At the r²SCAN on r²SCAN+rVV10 geometries level, a surface Hf atom (bonded to 6 O, and to F of the adsorbate; 1.3 Å below the adsorbate-free surface's top heavy atom) beside reacted HF (split into F (on Hf) and H (on O)) on HfO2(-111) (monoclinic, clean surface) (surface coverage 0.76 nm⁻²) (remark: other products may be lower) shows a ground-state QTAIM charge of Hf of 2.67 e and a net Bader charge of the core-ionized hafnium atom, core-hole charge included of 2.83 e.